Computed values

Cu₂GeSe₃ (Imm2), with the lattice vectors of Cu₂GeS₃ by SG4 => density of states within about 0.2 eV of the Fermi level 0.091 states/eV per atom